When the Vac_Pd[0] defect in L12 PdFe3 [Pm-3m, No. 221] (32-atom cell) is calculated with PBE, the mean radial shift ⟨Δr⟩ of the defect's first neighbours (negative if inward) is -0.069 Å and the maximum atomic displacement in the host lattice is 0.069 Å.
We ran revPBE on the CuPt-ordered Ga2AsSb(11-20) surface (4.2 Å film) and found that its ionization potential is 4.77 eV.